Within DFT-r2SCAN, the (100) surface of SmBO3 (P-1) (ending in 2 O over Sm, from the bulk band edges) (remark: 4f levels left out) is found to have an E<sub>vac</sub> − E<sub>VBM</sub> of 6.0 eV.
A self-localized hole in Cd<sub>2</sub>ZnTe<sub>2</sub>Se (Cmc2<sub>1</sub>) was studied in r²SCAN+rVV10 (remark: no self-trapped carrier was found), where its polaron stabilization energy equals 0.00 eV.
Within DFT-r2SCAN, a (210) slab of lithium calcium antimonide (LiCaSb) (Pnma) (top layer Sb, then Ca) is found to have a calculated E<sub>g</sub>(surface) of 1.01 eV.
Antisite Si on the Zn sublattice (Si<sub>Zn</sub>) in wurtz-kesterite Cu<sub>2</sub>ZnSiS<sub>4</sub> was studied in r²SCAN with HSE06 band edges (remark: further charges may be stable), where its ZPL of the conduction-band-to-defect transition (initial charge state +2) equals 1.75 eV, its relaxation energy for electron capture in charge state +2 equals 0.65 eV, its average phonon energy for electron capture in charge state +2 equals 31 meV, its HR factor S, lower limit (e⁻ capture, charge state +2) equals 20.8, its classical barrier height E<sub>b</sub> for radiationless electron capture at defect charge +2 equals 0.47 eV and its free-to-bound emission peak (radiative electron capture, initial q = +2) equals 1.11 eV.